Relaxed structures from a DFT study of randomly placed Ni atoms on Al sites in Ni3Al (Pm-3m); 5.8 per 100 lattice sites, or 23% of the Al sites, begun with parallel moments

They can include metastable forms, forms that only their symmetry keeps from distorting, and reference structures, such as a clean host or a free molecule. Many lattices were held, and may come from another functional. Learned potentials proposed many of the starting structures, and made any amorphous part.

A periodic cell (40 Al and 168 Ni atoms, net moment 56.2 μB), relaxed in PBEsol with the lattice free:
208
Lattice="-0.0015 -10.509 -7.005 0.0004 -7.0058 10.5071 -13.9995 -0.0011 -0.0013" pbc="T T T"
Al -0.01 -10.503 -7.001
Ni -12.249 -10.506 -5.254
Ni -8.743 -10.506 -5.26
Ni -5.241 -10.509 -5.253
Ni -10.492 -8.752 -5.26
Ni -3.509 -8.754 -5.265
Ni -0.007 -8.753 -5.257
Ni -6.995 -8.733 -5.258
Ni -1.772 -10.508 -5.245
Ni -12.245 -12.268 -3.499
Ni -8.749 -12.264 -3.503
Ni -5.238 -12.244 -3.512
Ni -1.771 -12.249 -3.505
Al -10.491 -10.499 -3.498
Al -7.002 -10.518 -3.506
Ni -3.513 -10.497 -3.515
Al 0 -10.515 -3.507
Ni -12.247 -8.753 -3.507
Ni -5.257 -8.756 -3.51
Ni -1.776 -8.768 -3.51
Ni -8.723 -8.74 -3.508
Al -10.493 -7.004 -3.515
Ni -6.992 -7.011 -3.508
Al -3.508 -6.997 -3.508
Al -0.009 -7.008 -3.5
Ni -3.507 -12.248 -1.767
Ni -12.244 -10.509 -1.751
Ni -5.242 -10.507 -1.766
Ni -1.777 -10.509 -1.77
Ni -3.512 -8.769 -1.77
Ni -0.007 -8.76 -1.755
Ni -6.995 -8.741 -1.767
Ni -8.74 -7.004 -1.759
Ni -5.268 -7.003 -1.771
Ni -1.76 -7.006 -1.752
Ni -6.998 -5.259 -1.786
Ni -3.507 -5.253 -1.754
Ni -8.731 -3.508 -1.777
Ni -5.272 -3.511 -1.774
Ni -8.733 -14.017 -1.738
Ni -5.265 -14.009 -1.741
Ni -1.754 -14.011 -1.746
Ni -10.494 -12.269 -1.746
Ni -6.998 -12.274 -1.738
Ni -0.004 -12.259 -1.745
Ni -8.741 -10.505 -1.748
Ni -10.489 -8.736 -1.739
Ni -12.234 -7.007 -1.742
Ni -10.494 -5.272 -1.748
Ni -0.001 -5.241 -1.742
Ni -12.263 -3.502 -1.746
Ni -1.734 -3.504 -1.742
Al -10.501 -14.011 0.007
Ni -7 -14.024 -0.002
Al -3.499 -14.004 0.001
Al -0.006 -14.012 0.012
Ni -12.251 -12.259 0.007
Ni -8.722 -12.278 0.001
Ni -5.267 -12.275 0.003
Ni -1.762 -12.255 0.01
Al -10.489 -10.516 -0.001
Al -6.992 -10.493 0.004
Al -3.513 -10.517 0.004
Al -0.009 -10.502 0.003
Ni -5.253 -8.753 0.006
Ni -1.766 -8.765 0.002
Ni -12.231 -8.745 -0.003
Ni -8.753 -8.736 0
Ni -10.492 -7.001 -0.003
Al -6.997 -7 0
Al -3.508 -7.011 0.003
Al -0.005 -7.012 -0.003
Ni -12.244 -5.254 -0.009
Ni -8.76 -5.271 -0.007
Ni -5.257 -5.261 0
Ni -1.74 -5.241 -0.003
Ni -13.993 -3.505 -0.009
Al -10.49 -3.495 -0.016
Al -7.007 -3.524 0.002
Al -3.51 -3.502 -0.002
Ni -12.261 -1.761 -0.006
Ni -8.744 -1.754 -0.01
Ni -5.256 -1.759 -0.009
Ni -1.737 -1.767 -0.007
Al -10.498 -0.001 0
Ni -10.492 -15.782 1.735
Ni -0.005 -15.781 1.739
Ni -12.249 -14.013 1.75
Ni -8.717 -14.011 1.748
Ni -6.996 -12.288 1.75
Ni -10.492 -8.741 1.736
Ni -12.234 -7.007 1.731
Ni -1.752 -7.009 1.75
Ni -10.497 -5.271 1.732
Ni -13.998 -5.243 1.731
Ni -12.259 -3.504 1.732
Ni -8.749 -3.51 1.749
Ni -1.739 -3.505 1.735
Ni -10.493 -1.754 1.748
Ni -7 -1.754 1.743
Ni 0 -1.766 1.735
Ni -6.993 -15.731 1.753
Ni -3.51 -15.749 1.765
Ni -5.262 -14.01 1.764
Ni -1.774 -14.01 1.772
Ni -10.488 -12.261 1.753
Ni -3.513 -12.264 1.786
Ni -0.007 -12.254 1.76
Ni -12.241 -10.506 1.753
Ni -8.736 -10.507 1.75
Ni -5.244 -10.513 1.773
Ni -1.782 -10.509 1.778
Ni -3.51 -8.771 1.776
Ni -0.004 -8.761 1.753
Ni -6.998 -8.74 1.773
Ni -8.748 -7.005 1.757
Ni -5.265 -7.006 1.775
Ni -7.002 -5.274 1.772
Ni -3.504 -5.258 1.753
Ni -5.255 -3.509 1.75
Ni -3.505 -1.74 1.758
Ni -12.249 -15.768 3.498
Ni -1.772 -15.751 3.499
Ni -8.726 -15.745 3.499
Ni -5.255 -15.736 3.5
Al -10.493 -14.018 3.494
Ni -6.99 -14 3.507
Ni -3.518 -14.016 3.509
Al -0.001 -14.01 3.495
Ni -12.241 -12.256 3.5
Ni -8.725 -12.279 3.501
Ni -5.249 -12.277 3.505
Ni -1.79 -12.261 3.506
Al -10.48 -10.498 3.506
Al -7 -10.521 3.501
Ni -3.527 -10.509 3.515
Al -0.002 -10.506 3.509
Ni -12.243 -8.753 3.504
Ni -5.255 -8.755 3.51
Ni -1.769 -8.766 3.507
Ni -8.732 -8.741 3.51
Al -13.997 -7.008 3.494
Al -10.506 -7.005 3.507
Ni -7.007 -7.011 3.523
Al -3.493 -7 3.512
Ni -12.251 -5.26 3.505
Ni -8.735 -5.272 3.509
Ni -5.268 -5.271 3.507
Ni -1.744 -5.255 3.505
Al -10.495 -3.521 3.505
Al -6.995 -3.493 3.497
Al -3.505 -3.512 3.5
Al -0.003 -3.501 3.511
Ni -12.249 -14.011 5.245
Ni -5.265 -14.01 5.244
Ni -1.775 -14.009 5.232
Ni -10.489 -12.262 5.249
Ni -3.512 -12.26 5.229
Ni -0.005 -12.261 5.246
Ni -1.774 -10.509 5.237
Ni -3.509 -8.77 5.244
Ni -5.269 -7.005 5.245
Ni -8.714 -14.012 5.251
Ni -6.998 -12.274 5.265
Ni -12.243 -10.509 5.255
Ni -8.729 -10.513 5.271
Ni -5.254 -10.511 5.255
Ni -6.999 -8.758 5.256
Ni -10.493 -8.743 5.277
Ni 0.001 -8.741 5.267
Ni -12.247 -7.009 5.284
Ni -8.743 -7.007 5.261
Ni -1.741 -7.006 5.272
Ni -10.495 -5.275 5.279
Ni -6.997 -5.253 5.253
Ni -3.506 -5.253 5.258
Ni 0 -5.275 5.278
Ni -12.251 -3.512 5.265
Ni -12.252 -12.265 6.996
Ni -8.717 -12.265 6.996
Ni -5.276 -12.261 7
Ni -1.755 -12.26 6.999
Al -10.506 -10.521 7.012
Ni -6.998 -10.507 6.983
Al -3.493 -10.514 7.008
Al -0.002 -10.507 6.992
Ni -8.741 -8.758 7.006
Ni -5.268 -8.774 7.002
Ni -12.246 -8.733 7.003
Ni -1.744 -8.744 7.002
Ni -10.479 -7.006 7
Al -6.992 -7 7.015
Al -3.522 -7.006 6.999
Ni 0.001 -7.013 7.013
Ni -12.246 -5.287 7.012
Ni -8.738 -5.251 7.009
Ni -1.747 -5.269 7.009
Ni -5.267 -5.231 7.007
Ni -6.998 -8.774 8.738
Ni -3.506 -8.763 8.748
Ni -10.493 -8.74 8.733
Ni -12.247 -7.007 8.73
Ni -8.749 -7.003 8.743
Ni -1.747 -7.009 8.738
Ni 0 -8.753 8.751
Ni -5.253 -7.004 8.755
Al -6.995 -7.004 10.499
Al -3.498 -7.017 10.497

A periodic cell (40 Al and 168 Ni atoms, net moment 53.1 μB), relaxed in PBEsol with the lattice free:
208
Lattice="-10.513 -7.0105 -3.5051 -7.009 3.5054 10.5158 -3.5041 10.5151 -7.01" pbc="T T T"
Ni -12.256 3.506 -8.774
Ni -10.515 5.245 -8.774
Ni -8.759 7.004 -8.756
Ni -12.265 1.748 -7.008
Al -14.013 3.497 -7.013
Al -10.521 3.514 -7
Ni -8.746 5.237 -7.005
Ni -12.282 5.276 -7.01
Al -10.511 7.004 -7.021
Al -7.004 7.006 -7.003
Ni -5.255 8.762 -7.007
Ni -8.751 0.003 -5.259
Ni -10.513 1.752 -5.258
Ni -7.005 1.784 -5.257
Ni -15.762 3.507 -5.26
Ni -12.269 3.505 -5.256
Ni -8.742 3.505 -5.254
Ni -7.006 5.227 -5.255
Ni -14.015 5.276 -5.271
Ni -12.267 7.012 -5.259
Ni -5.255 7.002 -5.257
Ni -7.003 8.763 -5.256
Ni -3.507 8.758 -5.258
Ni -5.252 10.52 -5.256
Ni -10.511 -1.766 -5.25
Ni -12.278 -0.01 -5.244
Ni -14.015 1.73 -5.244
Ni -10.517 5.272 -5.244
Ni -8.771 7.007 -5.246
Ni -10.517 -3.496 -3.504
Ni -12.257 -1.756 -3.506
Ni -8.776 -1.767 -3.508
Ni -14.004 -0.017 -3.506
Al -10.501 0.005 -3.512
Al -7.012 -0.001 -3.504
Ni -15.752 1.733 -3.508
Ni -12.278 1.732 -3.509
Ni -8.745 1.77 -3.508
Ni -5.258 1.785 -3.506
Al -14.013 3.515 -3.509
Al -10.522 3.492 -3.506
Ni -7.009 3.51 -3.51
Ni -3.505 3.514 -3.497
Ni -5.255 5.226 -3.505
Ni -1.769 5.239 -3.507
Ni -15.767 5.264 -3.508
Ni -12.253 5.277 -3.508
Ni -8.762 5.253 -3.509
Al -14.025 7.011 -3.498
Ni -10.522 7.019 -3.511
Al -6.998 7.006 -3.505
Al -3.508 7.003 -3.508
Ni -8.777 8.749 -3.511
Ni -5.254 8.758 -3.506
Al -7.013 10.518 -3.5
Ni -10.511 -5.23 -1.754
Ni -12.231 -3.5 -1.75
Ni -8.787 -3.502 -1.754
Ni -7.012 -1.756 -1.752
Ni -14.011 -1.742 -1.765
Ni -15.752 -0.006 -1.771
Ni -12.255 -0.003 -1.756
Ni -5.258 0.004 -1.758
Ni -14.01 1.733 -1.767
Ni -7.01 1.771 -1.767
Ni -3.508 1.777 -1.768
Ni -15.764 3.504 -1.754
Ni -12.264 3.506 -1.755
Ni -8.752 3.507 -1.769
Ni -5.261 3.505 -1.773
Ni -1.75 3.51 -1.752
Ni -7.012 5.241 -1.769
Ni -14.013 5.264 -1.751
Ni -10.515 5.272 -1.776
Ni -12.248 7.014 -1.772
Ni -8.779 7.008 -1.776
Ni -14.012 8.773 -1.761
Ni -10.516 8.763 -1.76
Ni -7.01 8.76 -1.751
Ni -10.508 -1.762 -1.748
Ni -8.776 -0.001 -1.742
Ni -10.511 1.741 -1.746
Ni -3.505 5.249 -1.749
Ni -17.521 5.271 -1.738
Ni -15.782 7.013 -1.736
Ni -5.244 7.003 -1.74
Ni -8.779 10.518 -1.739
Ni -12.242 -5.236 -0.003
Al -14.014 -3.495 -0.007
Ni -10.505 -3.494 0.008
Ni -12.229 -1.751 -0.002
Ni -8.79 -1.755 -0.005
Ni -5.256 -1.752 -0.003
Al -14.009 -0.005 0.005
Ni -10.518 -0.009 -0.012
Al -7.013 -0.002 0
Al -3.499 0.014 -0.003
Al -0.004 -0.003 -0.001
Ni -15.763 1.748 0
Ni -12.242 1.736 -0.002
Ni -8.781 1.74 -0.004
Ni -5.261 1.758 0.002
Ni -1.734 1.778 0.002
Al -17.529 3.497 -0.005
Al -14.013 3.504 0.002
Al -10.51 3.517 -0.003
Al -7.013 3.507 0.004
Al -3.51 3.503 0.009
Ni -19.262 5.268 0.003
Ni -15.78 5.275 0.002
Ni -12.26 5.265 -0.003
Ni -8.769 5.261 -0.003
Ni -5.248 5.268 0.003
Ni -17.523 7.014 0.009
Al -14.001 7.019 -0.008
Al -10.517 7.008 -0.001
Al -7.028 7.009 -0.006
Ni -15.78 8.744 0.007
Ni -12.25 8.772 0.002
Ni -8.785 8.774 -0.002
Ni -10.521 10.502 -0.006
Al -7 10.516 0.003
Ni -8.775 12.256 0.001
Ni -14.013 -5.252 1.748
Ni -12.243 -3.499 1.736
Ni -10.511 -1.743 1.742
Ni -8.79 -0.004 1.744
Ni -17.522 1.749 1.749
Ni -10.512 1.725 1.749
Ni -17.523 5.272 1.744
Ni -7.012 8.756 1.749
Ni -12.253 10.507 1.749
Ni -8.779 10.509 1.739
Ni -10.516 12.253 1.741
Ni -14.009 -1.752 1.751
Ni -7.012 -1.766 1.757
Ni -15.763 -0.003 1.753
Ni -12.231 -0.005 1.752
Ni -5.258 0.005 1.751
Ni -14.005 1.745 1.757
Ni -7.02 1.75 1.751
Ni -3.503 1.762 1.756
Ni -19.279 3.497 1.753
Ni -15.765 3.506 1.754
Ni -12.256 3.508 1.757
Ni -8.775 3.508 1.757
Ni -5.264 3.507 1.755
Ni -14.011 5.28 1.767
Ni -10.517 5.281 1.771
Ni -7.021 5.262 1.756
Ni -15.77 7.011 1.755
Ni -12.264 7.013 1.777
Ni -8.782 7.011 1.766
Ni -14.013 8.74 1.774
Ni -10.518 8.758 1.757
Al -14.014 -3.505 3.499
Ni -15.768 -1.751 3.507
Ni -8.764 -1.75 3.499
Ni -12.246 -1.74 3.506
Al -17.518 0.002 3.495
Al -14.017 -0.007 3.515
Ni -10.499 -0.017 3.504
Al -7.011 0.005 3.497
Ni -12.24 1.728 3.508
Ni -8.786 1.73 3.505
Ni -15.766 1.753 3.505
Ni -5.264 1.757 3.504
Al -17.524 3.503 3.508
Al -14.003 3.504 3.508
Al -10.519 3.509 3.51
Al -7.027 3.503 3.512
Ni -15.753 5.278 3.509
Ni -12.264 5.293 3.51
Ni -8.786 5.281 3.512
Ni -5.256 5.258 3.506
Ni -14.017 7.009 3.509
Ni -10.522 7.019 3.509
Al -7.003 7.01 3.504
Ni -12.265 8.731 3.513
Ni -8.782 8.743 3.506
Al -10.512 10.514 3.512
Ni -15.758 -3.502 5.276
Ni -14.017 -1.768 5.277
Ni -17.523 -1.73 5.271
Ni -15.784 0.003 5.273
Ni -12.247 -0.01 5.251
Ni -8.763 -0.006 5.26
Ni -14.01 1.749 5.259
Ni -10.515 1.728 5.252
Ni -7.017 1.739 5.273
Ni -12.261 3.509 5.26
Ni -8.774 3.508 5.264
Ni -5.261 3.511 5.26
Ni -10.52 5.293 5.263
Ni -7.013 5.262 5.259
Ni -12.267 7.012 5.261
Ni -8.788 7.014 5.258
Ni -10.517 8.733 5.26
Ni -15.774 -1.747 7.013
Al -14.012 0 7.01
Al -10.52 -0.014 7.027
Ni -12.264 1.747 7.014
Ni -8.749 1.731 7.016
Al -10.513 3.5 7.008
Al -7.012 3.518 7.021
Ni -8.78 5.284 7.009
Ni -10.513 1.749 8.766
Ni -8.761 3.512 8.761

A periodic cell (40 Al and 168 Ni atoms, net moment 52.3 μB), relaxed in PBEsol with the lattice free:
208
Lattice="-3.4983 10.4996 0.0004 0.0001 -0.0005 -13.9957 -13.9989 -3.5018 0" pbc="T T T"
Al -3.504 0.003 -13.986
Ni -5.272 1.768 -13.989
Ni -7.009 3.499 -13.987
Al -3.49 3.497 -13.994
Ni -5.269 5.23 -13.994
Al -3.501 6.994 -13.994
Ni -8.754 8.751 -13.992
Ni -5.247 8.752 -13.993
Ni -7.01 -1.753 -12.256
Ni -10.5 -1.732 -12.261
Ni -8.779 0 -12.254
Ni -13.986 1.739 -12.253
Ni -10.501 1.728 -12.252
Ni -7.009 1.771 -12.25
Ni -15.721 3.489 -12.269
Ni -12.265 3.497 -12.269
Ni -8.732 3.499 -12.25
Ni -13.998 5.241 -12.277
Ni -3.498 5.242 -12.252
Ni -10.509 5.251 -12.256
Ni -15.722 6.999 -12.272
Ni -12.278 7.001 -12.273
Ni -3.487 8.742 -12.255
Ni -13.981 -1.735 -12.242
Ni -12.225 -0.001 -12.245
Ni -5.255 0.004 -12.247
Ni -1.742 0.006 -12.246
Ni -3.5 1.761 -12.246
Ni -5.287 3.5 -12.247
Ni -1.725 3.5 -12.242
Ni -7.006 5.236 -12.238
Ni -8.736 6.998 -12.236
Ni -5.268 6.993 -12.234
Ni -6.997 8.741 -12.233
Ni -12.24 -1.722 -10.508
Ni -8.77 -1.736 -10.51
Ni -13.981 0.005 -10.513
Ni -10.497 0 -10.508
Al -6.998 -0.008 -10.509
Al -3.495 0.017 -10.501
Ni -15.724 1.73 -10.507
Ni -12.24 1.72 -10.509
Ni -8.753 1.743 -10.508
Ni -5.277 1.77 -10.504
Ni -1.724 1.776 -10.507
Al -13.991 3.497 -10.499
Al -10.506 3.5 -10.514
Ni -7.015 3.498 -10.503
Al -3.506 3.504 -10.503
Ni -15.739 5.243 -10.506
Ni -12.256 5.25 -10.51
Ni -8.731 5.245 -10.507
Ni -5.283 5.244 -10.503
Al -17.486 6.993 -10.506
Al -14.004 6.997 -10.504
Al -10.512 7.002 -10.507
Ni -7.001 6.989 -10.505
Al -3.487 6.987 -10.506
Ni -8.736 8.736 -10.507
Ni -5.256 8.733 -10.505
Ni -7.005 -1.751 -8.757
Ni -13.986 -1.729 -8.77
Ni -10.5 -1.733 -8.768
Ni -12.241 -0.001 -8.78
Ni -8.765 -0.004 -8.771
Ni -5.251 0.003 -8.759
Ni -1.741 0.006 -8.758
Ni -13.986 1.728 -8.769
Ni -10.5 1.73 -8.774
Ni -7.009 1.759 -8.768
Ni -3.498 1.759 -8.758
Ni -15.74 3.493 -8.753
Ni -12.244 3.496 -8.757
Ni -8.743 3.495 -8.772
Ni -5.276 3.5 -8.767
Ni -1.727 3.504 -8.767
Ni -13.996 5.247 -8.752
Ni -10.506 5.249 -8.759
Ni -7.007 5.248 -8.778
Ni -3.498 5.242 -8.756
Ni -15.746 7.001 -8.754
Ni -12.254 7 -8.755
Ni -8.736 6.999 -8.772
Ni -5.265 6.993 -8.771
Ni -6.996 8.738 -8.771
Ni -3.49 8.743 -8.754
Al -13.993 -3.499 -6.993
Ni -12.242 -1.748 -6.992
Ni -8.758 -1.747 -6.997
Al -13.985 0.001 -6.986
Al -10.504 -0.003 -6.997
Al -7.009 0.003 -6.999
Al -3.497 -0.003 -7.007
Ni -15.737 1.745 -6.996
Ni -12.243 1.744 -6.994
Ni -8.761 1.745 -6.999
Ni -5.254 1.748 -7.005
Ni -1.739 1.753 -6.999
Al -13.993 3.494 -7.003
Al -10.503 3.492 -6.996
Al -7.006 3.501 -6.995
Al -3.496 3.495 -7.001
Ni -12.25 5.247 -6.997
Ni -8.755 5.248 -6.997
Ni -5.251 5.249 -6.998
Ni -15.739 5.25 -6.997
Al -13.996 7.003 -6.999
Al -10.503 7 -6.996
Al -7.002 7.001 -6.994
Al -3.493 6.997 -6.997
Ni -5.245 8.748 -7.001
Ni -8.752 8.75 -7.001
Ni -13.986 -1.758 -5.233
Ni -10.5 -1.747 -5.217
Ni -7.014 -1.744 -5.237
Ni -12.229 -0.004 -5.218
Ni -8.778 0.002 -5.223
Ni -5.241 -0.001 -5.232
Ni -1.758 -0.003 -5.23
Ni -10.506 1.738 -5.223
Ni -7.01 1.745 -5.244
Ni -3.497 1.732 -5.233
Ni -13.99 1.757 -5.223
Ni -15.72 3.499 -5.226
Ni -12.264 3.498 -5.222
Ni -8.759 3.497 -5.241
Ni -5.247 3.498 -5.247
Ni -1.742 3.496 -5.236
Ni -13.991 5.245 -5.219
Ni -7.002 5.247 -5.244
Ni -10.507 5.251 -5.236
Ni -3.493 5.251 -5.242
Ni -15.717 6.997 -5.221
Ni -12.273 7.003 -5.221
Ni -8.755 6.999 -5.24
Ni -5.247 6.999 -5.242
Ni -7 8.763 -5.229
Ni -3.485 8.752 -5.237
Ni -12.212 -1.754 -3.488
Ni -8.787 -1.744 -3.486
Al -13.995 -0.015 -3.487
Ni -10.508 0.001 -3.487
Al -7.012 0.004 -3.485
Ni -3.502 -0.002 -3.495
Ni -12.247 1.749 -3.486
Ni -8.775 1.736 -3.487
Ni -5.238 1.733 -3.493
Ni -1.76 1.728 -3.49
Ni -15.724 1.763 -3.488
Ni -13.989 3.496 -3.487
Al -10.502 3.506 -3.481
Al -7.002 3.49 -3.501
Al -3.498 3.503 -3.49
Ni -15.705 5.246 -3.487
Ni -12.279 5.248 -3.484
Ni -8.754 5.247 -3.489
Ni -5.248 5.247 -3.493
Al -17.481 6.993 -3.49
Ni -13.993 6.998 -3.484
Al -10.507 7.007 -3.49
Al -7.001 6.994 -3.49
Al -3.495 7.006 -3.491
Ni -8.744 8.767 -3.489
Ni -5.259 8.765 -3.491
Ni -12.217 -0.004 -1.75
Ni -5.245 0.001 -1.753
Ni -1.758 -0.002 -1.757
Ni -3.499 1.735 -1.754
Ni -7.002 8.767 -1.758
Ni -13.981 -1.762 -1.747
Ni -10.499 -1.743 -1.745
Ni -7.019 -1.748 -1.741
Ni -8.789 0.006 -1.742
Ni -10.506 1.734 -1.743
Ni -13.99 1.762 -1.745
Ni -7.011 1.761 -1.73
Ni -15.71 3.495 -1.742
Ni -12.277 3.5 -1.74
Ni -8.742 3.502 -1.73
Ni -5.266 3.498 -1.73
Ni -1.74 3.492 -1.746
Ni -13.994 5.242 -1.742
Ni -7.002 5.231 -1.733
Ni -10.509 5.254 -1.739
Ni -3.493 5.25 -1.74
Ni -15.705 6.995 -1.743
Ni -12.285 7.003 -1.74
Ni -8.754 7 -1.743
Ni -5.249 7 -1.743
Ni -3.483 8.75 -1.743
Al -13.989 -3.5 -0.002
Ni -12.211 -1.746 -0.006
Ni -8.788 -1.744 -0.001
Al -13.983 -0.01 -0.01
Ni -10.507 0.01 0.001
Al -7.009 -0.001 0
Ni -12.243 1.746 -0.003
Ni -1.739 1.748 0
Ni -15.72 1.757 -0.002
Ni -8.761 1.751 0.001
Ni -13.99 3.487 -0.001
Al -10.505 3.503 -0.001
Ni -15.712 5.243 -0.002
Ni -12.281 5.246 -0.002
Ni -8.737 5.234 0.001
Ni -13.998 7.001 -0.006
Al -10.503 6.997 0.002
Al -7 7.006 -0.005
